Calculations on 1T-NbS2 (pressure: 2 GPa) with HLE17 yield a near-Fermi-level density of states (DOS, window half-width ≈ 0.2 eV) of 0.673 states/eV per atom and an avg. Fermi velocity v_F of 3.919 10⁵ m/s. With PBEsol+SOC, we obtain for ScIrSi3 (I4mm, #107) a near-Fermi-level density of states (DOS, window half-width ≈ 0.2 eV) of 0.325 states/eV per atom. With PBEsol, we obtain for V2CrMn (P4/mmm, #123) a near-Fermi-level density of states (DOS, window half-width ≈ 0.2 eV) of 0.580 states/eV per atom, an avg. Fermi velocity v_F of 4.542 10⁵ m/s, a G_H of 110.5 GPa, a Young's modulus E in the Hill approximation of 289.4 GPa, an elastic constant C11 of 392.7 GPa and an elastic constant C12 of 230.2 GPa. Calculations on TiSTe (R-3m, #166) with rev-vdW-DF2 yield a near-Fermi-level density of states (DOS, window half-width ≈ 0.2 eV) of 0.458 states/eV per atom. Calculations on Sc4ZrN5 (I4/m) (+1% biaxial strain in the (100) plane) with PBEsol yield a near-Fermi-level density of states (DOS, window half-width ≈ 0.2 eV) of 0.144 states/eV per atom, a ΔE vs. the undeformed cell of 3.537 meV per atom and a mean in-plane normal stress in the tension-positive convention of 4.937 GPa. With HSE06, we obtain for CoGe2 (P4_2/mnm, #136) (under biaxial strain of +1% in the (001) plane) a near-Fermi-level density of states (DOS, window half-width ≈ 0.2 eV) of 0.294 states/eV per atom, a ΔE vs. the undeformed cell of 1.683 meV per atom and a mean in-plane normal stress in the tension-positive convention of 1.833 GPa. With r²SCAN, we obtain for MoAu5 (Cmmm, #65) (remark: not the ground state) a near-Fermi-level density of states (DOS, window half-width ≈ 0.2 eV) of 0.489 states/eV per atom, a near-E_F spin polarization of 8.64 % and a largest on-site spin moment of 2.523 Bohr magnetons. With r²SCAN-L, we obtain for RuCoSi (P4/nmm, #129) (under biaxial strain of +3% in the (001) plane) a near-Fermi-level density of states (DOS, window half-width ≈ 0.2 eV) of 0.828 states/eV per atom, a near-E_F spin polarization of 29.23 % and a largest on-site spin moment of 0.680 Bohr magnetons. With PBEsol, we obtain for PtPdGe2 (Pmn2_1, #31) (under biaxial strain of +1.5% in the (001) plane) a near-Fermi-level density of states (DOS, window half-width ≈ 0.2 eV) of 0.255 states/eV per atom, a ΔE vs. the undeformed cell of 4.723 meV per atom and a mean in-plane normal stress in the tension-positive convention of 3.061 GPa. Calculations on W2AuAl (I4/mmm, #139) with r²SCAN yield a near-Fermi-level density of states (DOS, window half-width ≈ 0.2 eV) of 0.536 states/eV per atom and an avg. Fermi velocity v_F of 4.918 10⁵ m/s. With PBEsol, we obtain for ordered Ta0.5Nb0.5Ru2Co (Pmm2, #25) a near-Fermi-level density of states (DOS, window half-width ≈ 0.2 eV) of 1.094 states/eV per atom. With rSCAN, we obtain for Hf3Ge2 (P4/mbm, #127) ((001)-plane biaxial strain: -3.6%, cell clamped out of plane) a near-Fermi-level density of states (DOS, window half-width ≈ 0.2 eV) of 0.582 states/eV per atom. With HSE06, we obtain for Fe3Co3Ni (I4mm, #107) a near-Fermi-level density of states (DOS, window half-width ≈ 0.2 eV) of 0.465 states/eV per atom, a near-E_F spin polarization of -60.24 % and a largest on-site spin moment of 3.139 Bohr magnetons. With vdW-DF-C09, we obtain for TaTiPtSe6 (Cm, #8) (pressure: 2 GPa) a near-Fermi-level density of states (DOS, window half-width ≈ 0.2 eV) of 0.539 states/eV per atom. Calculations on Ba3GaO (Pm-3m) with MN12-SX yield a near-Fermi-level density of states (DOS, window half-width ≈ 0.2 eV) of 0.912 states/eV per atom. With PBEsol+SOC, we obtain for L12 SnNi3 (Pm-3m) a near-Fermi-level density of states (DOS, window half-width ≈ 0.2 eV) of 0.695 states/eV per atom.